DFT results

Formula, Symmetry, Method, Result
Bi2 In1 S4, "R-3m, rhombohedral", r²SCAN+rVV10, photon-energy span of the hyperbolic band 0.05 eV; C* 2; CIELAB L* 67; CIELAB red–green component 1; CIELAB b* -2; lowest principal plasma energy 1.50 eV
Hf1 Si1 V1, "P4/nmm, tetragonal", r2SCAN, photon-energy span of the hyperbolic band 0.00 eV; C* 2; CIELAB L* 79; CIELAB red–green component -1; CIELAB b* 2; lowest principal plasma energy 2.84 eV
C6 Ta5 Zr1, "C2/m, monoclinic", r2SCAN, photon-energy span of the hyperbolic band 0.00 eV; C* 28; CIELAB L* 75; CIELAB red–green component 9; CIELAB b* 26; lowest principal plasma energy 6.56 eV
Ag3SbSe4, I-42m, r²SCAN+rVV10, photon-energy span of the hyperbolic band 0.00 eV; C* 7; CIELAB L* 57; CIELAB red–green component 0.00; CIELAB b* -7; flat-surface absorptance averaged over the solar spectrum 71 %
HgCd4O5, I4/m, r²SCAN+rVV10, photon-energy span of the hyperbolic band 0.00 eV; C* 0.0; CIELAB L* 56; CIELAB red–green component 0.00; CIELAB b* 0.0; flat-surface absorptance averaged over the solar spectrum 79 %
Bi1 Mn2 O6 Sr1, "I4mm, tetragonal", r2SCAN, photon-energy span of the hyperbolic band 0.00 eV; C* 17; CIELAB L* 40.5; CIELAB red–green component 15; CIELAB b* -8; lowest principal plasma energy 3.20 eV
Nb8RhSi2Sb4, I-42m, r2SCAN, photon-energy span of the hyperbolic band 0.00 eV; C* 4; CIELAB L* 78; CIELAB red–green component 2; CIELAB b* 3; lowest principal plasma energy 2.76 eV
rock salt ZrAs, -, r2SCAN, photon-energy span of the hyperbolic band 0.00 eV; C* 4; CIELAB L* 68.3; CIELAB red–green component -3; CIELAB b* -3; lowest principal plasma energy 6.13 eV
Nb1 Ni1 P2, "Pnma, orthorhombic", r2SCAN, photon-energy span of the hyperbolic band 0.00 eV; C* 3; CIELAB L* 74.5; CIELAB red–green component 0.00; CIELAB b* 3; lowest principal plasma energy 2.45 eV
Ir2 La6 O1, "P2₁/c, monoclinic", r2SCAN, photon-energy span of the hyperbolic band 0.00 eV; C* 10; CIELAB L* 75.3; CIELAB red–green component 4; CIELAB b* 10; lowest principal plasma energy 1.46 eV
D03 Fe₃Al, -, r2SCAN, photon-energy span of the hyperbolic band 0.00 eV; C* 8; CIELAB L* 80.3; CIELAB red–green component -1; CIELAB b* 8; lowest principal plasma energy 6.48 eV
ordered Hf₀.₅Zr₂.₅N₂, "C2/m, monoclinic", r2SCAN, photon-energy span of the hyperbolic band 0.00 eV; C* 7; CIELAB L* 79; CIELAB red–green component -2; CIELAB b* 7; lowest principal plasma energy 2.45 eV
Bi1 Ge1 In1, "Pnma, orthorhombic", r²SCAN+rVV10, photon-energy span of the hyperbolic band 0.00 eV; C* 1; CIELAB L* 92; CIELAB red–green component 0.00; CIELAB b* 1; lowest principal plasma energy 5.49 eV
Bi2 Ca1 Zn1, "I4/mmm, tetragonal", r2SCAN, photon-energy span of the hyperbolic band 1.04 eV; C* 12; CIELAB L* 74.8; CIELAB red–green component 0.00; CIELAB b* -12; lowest principal plasma energy 0.99 eV
B2 Ir3 Sc1, "P6/mmm, hexagonal", r2SCAN, photon-energy span of the hyperbolic band 0.00 eV; C* 1; CIELAB L* 73; CIELAB red–green component 0.00; CIELAB b* -1; lowest principal plasma energy 3.71 eV
Pd5 Sn1 Te2, "I4/mmm, tetragonal", r2SCAN, photon-energy span of the hyperbolic band 0.00 eV; C* 1; CIELAB L* 83; CIELAB red–green component -1; CIELAB b* 0.0; lowest principal plasma energy 1.73 eV